Simulation summary

## amorphous InGaZnO₄ with a low mass density of 5.24 g cm⁻³, Zn atom (bonded to 4 O; 2.59 Å from the defect) at interstitial H (charge +1; as a hydroxyl; nearest metals In at 2.6 Å, Zn at 2.6 Å, Ga at 2.7 Å, In at 2.8 Å and Zn at 2.8 Å)
r2SCAN results
remark: such values missed their lab check; a learned potential made the glass
C_Q(⁶⁷Zn): 28.8 MHz
asymmetry parameter η of the electric field gradient tensor: 0.24